DFT results

r2SCAN+rVV10 gives MgPTe3 [R-3] an average volume of magnesium atoms by Bader partitioning of 6.7 Å^3, an average volume of phosphorus atoms by Bader partitioning of 18.9 Å^3 and an average volume of tellurium atoms by Bader partitioning of 41.4 Å^3.
r2SCAN+U predicts that cobalt niobium oxide (CoNb₂O₆) [P4₂/mnm, #136] has an average volume of cobalt atoms by Bader partitioning of 9.2 Å^3, an average volume of niobium atoms by Bader partitioning of 8.9 Å^3 and an average volume of oxygen atoms by Bader partitioning of 12.7 Å^3.